Simulation summary

Calculations on a ferroelectric Pca2_1 ZrO2(001) film sandwiched between N-terminated ZrN(111) electrodes under short-circuit conditions (8 cation planes thick, rock-salt ZrN strained to fit the film, single domain, polarization counted from cubic fluorite, at the interface that the polarization points away from) with r2SCAN+rVV10 (remark: not checked against measurements; the electrode is strained by up to 6.2%; an electrode reconstructed; an interface reacted; the film reconstructed here) yield an areal density of contacts from the film's O to the electrode's Zr of 11.3 per nm², a shortest length of contacts from the film's O to the electrode's Zr of 1.94 Å, a mean length of contacts from the film's O to the electrode's Zr of 2.14 Å, an areal density of contacts from the film's Zr to the electrode's N of 5.0 per nm², a shortest length of contacts from the film's Zr to the electrode's N of 2.11 Å and a mean length of contacts from the film's Zr to the electrode's N of 2.19 Å.